Calculated properties

V_O near the interface of SiO2 on Si0.75Ge0.25(001), Si0.75Ge0.25 lattice-matched in plane to Si, 5.7 Å into the amorphous SiO2 from interface 1, total charge 0, reaction: Si-Si + HCl → Si-Cl + H-Si by RPBE (remark: one path at one site in one model; an end point may not be fully relaxed; may include a change elsewhere in the stack; not checked against measurements) -> FS energy referenced to the separated reactants, neutral site and gas-phase HCl -0.09 eV